Task: estimate the HSE06 result for the H interstitial (H_i) in zinc blende boron phosphide (in the q = -1 charge state) (remark: from a small supercell, whose images affect the defect strongly).
Answer: H–P interatomic distance (4 closest P neighbours) 1.91 Å, H–P stretching force constant for the 4 nearest P neighbors -1.0 eV/Å², H–B interatomic distance (6 closest B neighbours) 2.29 Å and H–B stretching force constant for the 6 nearest B neighbors 1.6 eV/Å²

Q: What does PBE0-D3(BJ)//ωB97X-D3(BJ) give for the gas-phase dissociation SnH2(NHMe2) → SnH(NHMe2) + H (remark: not checked against measurements)?
A: The energy required to break the bond at T = 0 K is 2.67 eV.

Task: estimate the r²SCAN result for Y replacing Ru at the I1 fault, (0001) plane, in Ru (ruthenium) (No. 194) (remark: not checked against measurements; the reference site may not be converged).
Answer: E_seg at the site nearest the fault plane, negative for binding -0.661 eV

Task: estimate the transition-state theory on r2SCAN+rVV10 result for the etch step *OH + *OH → *O + H2O(g) (H2O forming from OH and a neighbouring OH; once the site has reacted with 2 HF) on α-Al2O3 (0001), clean surface (lateral cell area of 1.37 nm²) (remark: not checked against measurements; the initial surface may have a lower form; the products lie above the transition state).
Answer: log10 k for crossing the barrier at 25 °C (k in s⁻¹) -12.1, log10 k for crossing the barrier at 250 °C (k in s⁻¹) -1.0 and log10 k for crossing the barrier at 600 °C (k in s⁻¹) 4.9

Q: What does r²SCAN give for a Ga atom (bonded to 4 O; 2.76 Å from the defect) at interstitial H (charge -1; as a hydroxyl; nearest metals Ga at 2.3 Å, Ga at 2.8 Å, In at 2.9 Å, Zn at 2.9 Å and In at 3.3 Å) in amorphous mixed oxide of indium, gallium and zinc in the atomic proportions 2:2:1 (remark: not checked against measurements; a learned potential made the glass; metals trap two of the electrons, and in HSE06 such forms are almost never as stable as charge +1; includes a lasting rearrangement of the glass; without the cell's charged background, about 0.2 eV higher per unit of positive charge; with the core hole its sign may differ)?
A: The initial-state Ga 1s binding energy relative to the average for gallium in the defect-free film is 0.16 eV and the change in the atom's initial-state Ga 1s binding energy on introducing the defect is 0.15 eV.

Q: What does HSE06 give for vacant O site near the boundary between non-crystalline HfO2 and non-crystalline InGaZn4O7 (d = 2.0 Å from interface 2 into a-InGaZn4O7, first shell 1 Ga / 1 In / 2 Zn) (remark: one site in one model; one charge is only metastable; the glass itself may hold the carrier; the defect moves or rebonds away from this site; includes a wider rearrangement of the stack; a lower structure may be missing; this method missed its lab check; includes rebonding)?
A: The ΔQ = (Σ mi ΔR_i²)^½ between charge states +2 and 0 is 34.0 amu^½ Å.

Task: estimate the r2SCAN-D4//ωB97X-D3(BJ) result for gas-phase negative ion formation via e⁻ + AsOCl → AsO + Cl⁻ (remark: not checked against measurements).
Answer: reaction threshold energy from thermochemistry at 0 K -0.03 eV

Q: What does PBE0-D3(BJ)//ωB97X-D3(BJ) give for gaseous IrO2Br2 (name: dibromodioxoiridium) (remark: not checked against measurements)?
A: The adiabatic ionisation energy is 9.52 eV, the VEA is 3.01 eV, the electron affinity (adiabatic) is 4.02 eV and the VDE of the anion is 4.83 eV.